{"formula": "Ba2ZnF6", "sg": "I4/mmm, no. 139", "xc": "HSE06", "formation energy [eV per atom]": -3.51}
{"formula": "Bi2Si3O9", "sg": "P6_3/m, no. 176", "xc": "HSE06's gap, shifted by Allen-Heine-Cardona theory (r²SCAN) and a learned potential's expansion (of a structure that only it relaxed)", "band gap at 300 K, with r2SCAN's phonons [eV]": 4.40}
{"formula": "RbUI6", "sg": "R-3", "xc": "r²SCAN+rVV10", "net magnetic moment [μB per atom]": 0.00}
{"formula": "Zr4Cd2O(31-1) slab", "sg": "C2/m, no. 12", "xc": "r²SCAN", "surface energy [J/m²]": 1.52}